Calculated properties

Task: estimate the MS-B86bl result for Ag₃SO₄F in P4̄3m.
Answer: volume 14.7 Å3/atom